| Compound | Space group | Functional | Electron Frohlich coupling | Electron polaron binding [meV] | Electron polaron mass [m_e] | Hole Frohlich coupling | Hole polaron binding [meV] | Hole polaron mass [m_e] |
|---|---|---|---|---|---|---|---|---|
| orthorhombic Ag2GeS3 | Cmc21 | r2SCAN | 0.408 | 12 | 0.19 | 0.940 | 28 | 1.1 |